strontium cobalt gallium oxide (Sr2CoGa2O7) (No. 113), element: Ga
functional: DFT-r2SCAN
principal component of the electric field gradient at the gallium nucleus: -9.82 10²¹ V/m²
ηQ(Ga): 0.39
⁶⁹Ga quadrupolar coupling constant CQ: 40.58 MHz
pure quadrupole resonance frequency of ⁶⁹Ga: 20.81 MHz